Measurements on Bi4Te3 (R-3m) find a = 4.451, c = 41.888 Å (pilsenite). pilsenite (Bi4Te3) (R-3m, No. 166) was studied in r2SCAN, where its lattice parameter a equals 4.469 angstrom and its unit-cell parameter c equals 43.64 angstrom.
I(Te) in FrRb3Te2 (P-4m2, No. 115) (1 in 8) was studied in r2SCAN, where its lattice parameter a equals 6.209 angstrom, its unit-cell parameter c equals 8.794 angstrom, its ⟨d_NN⟩ (dopant site, 8-fold coordination) equals 3.976 angstrom and its ΔV/V (per-atom volumes) equals 2.544 %.
Within r2SCAN, Mg4In5Ga (P-1) is found to have a lattice parameter a of 5.387 angstrom, a b lattice parameter of 6.375 angstrom and a unit-cell parameter c of 7.132 angstrom.
Within r2SCAN, C(Si) (6-fold site) in Al2Fe3Si3 (P-1, No. 2) (1 in 12) is found to have a lattice parameter a of 4.567 angstrom, a b lattice parameter of 6.260 angstrom, a unit-cell parameter c of 7.333 angstrom and a ΔV/V (per-atom volumes) of -0.906 %.